AlGaIn2N4 (P-42m), neutral Al-on-In antisite defect, 32-atom host supercell, chemical potentials taken from the elemental phases by r²SCAN => defect formation energy -2.89 eV
InNb$_2$ (I4/mmm), vanadium dopant on a Nb site, substituted fraction x = 1/18 by PBEsol => substitution energy 0.25 eV
La2Rh4Ga3Al (P-4m2) by r²SCAN => lattice constant a 4.312 Å, lattice constant c 10.12 Å
CdGaBiTe (R3m) by SevenNet-0 (machine-learned potential) => volume 35.3 Å³/atom
Pt$_4$Co$_5$, (110)-oriented film, approximately 11 Å thick, {100} in cubic notation, with nickel replacing the outermost cobalt by HSE06 => density of states within about 0.2 eV of the Fermi level 0.335 states/eV per atom, spin polarisation near the Fermi level -31.05 %, largest spin moment on one atom 2.315 μB
RuCa$_2$H$_6$ (Fm$\bar{3}$m), (1 1 1) surface, 12.3 Å thin film by r²SCAN => ionization energy 4.07 eV
AlN (R3m), neutral N monovacancy (VN) (site 1 of 5), supercell size: 70 atoms, chemical potential limit: N-rich by HSE06 => defect formation energy 6.26 eV
Zn$_4$LaMg$_8$ (I4/mmm) by LDA (remark: doubtful) => density of states within about 0.4 eV of the Fermi level 0.326 states/eV per atom
In$_4$AgMg$_5$ (P4/mmm), (1 1 0) surface, 6.9 Å thin film by r2SCAN+SOC => density of states within about 0.2 eV of the Fermi level 0.498 states/eV per atom
Pb$_7$SSe$_5$Te (Cm), neutral Pb monovacancy (VPb) (site 5 of 7), vs. pure elements, 42 atoms/cell by r²SCAN => defect formation energy 2.40 eV
AuRhFe$_2$ (I4/mmm), (1 0 0) surface, 7.6 Å thin film by r²SCAN => work function 4.69 eV
ordered LaAs$_{0.5}$Sb$_{0.5}$ (P6$_3$/mmc) by MACE-MPA-0 (machine-learned potential) (remark: without LO-TO splitting) => top optical phonon 145 cm-1
As$_2$O$_3$, neutral O monovacancy (VO) (site 1 of 3) in a sheet, supercell size: 20 atoms, chemical potential limit: O-rich by r²SCAN => defect formation energy 3.00 eV
ZrMg$_2$O$_4$ (Fd$\bar{3}$m) by r²SCAN => lattice constant a 8.634 Å
Ti$_3$Sc$_5$N$_8$ (R$\bar{3}$m), neutral Ti on the Sc site (TiSc) (site 3 of 3), 32-atom simulation cell by LDA => density of states within about 0.4 eV of the Fermi level 0.284 states/eV per atom
Cu$_5$Au$_2$Pd$_4$ (C2/m) by EAM (force field) => volume 14.0 Å³/atom
Na4CdAs2 (R-3m) by PBEsol => calculated band gap 0.42 eV
Ti5Ni3 (P4/mmm), (110) surface, 6.3 Å film by HSE06 (remark: doubtful: it includes the strain energy of another functional's geometry) => surface energy 2.00 J/m2
Rh$_5$Ge$_3$, (100)-oriented film, about 14 Å thick, with platinum in place of the outermost rhodium by optPBE-vdW => density of states within about 0.2 eV of the Fermi level 0.628 states/eV per atom
Ru$_2$LaGeSi (I4mm), neutral La monovacancy (VLa), 25-atom simulation cell by r²SCAN => density of states within about 0.4 eV of the Fermi level 0.466 states/eV per atom
PbInAu$_4$Sb$_2$ (Fmmm) by r²SCAN => volume 23.7 Å³/atom
Pd$_2$Sc$_3$Ge$_4$ (C2/m), Al dopant on a Ge site (AlGe) (9-fold site), substituted fraction x = 1/12 by r2SCAN+D3(BJ) => density of states within about 0.4 eV of the Fermi level 0.414 states/eV per atom
LaScRhSi2 (I-4m2), Al substituting for Si, 1 in 10 by BLYP => density of states within about 0.4 eV of the Fermi level 0.455 states/eV per atom
Cu$_2$GeSe$_3$ (Cmc2$_1$), (0 1 0) surface, 10.1 Å thin film by HISS => calculated band gap 1.66 eV; vs expt.: bulk Cu2GeSe3 (Imm2): band gap = 0.8 eV (thermal gap)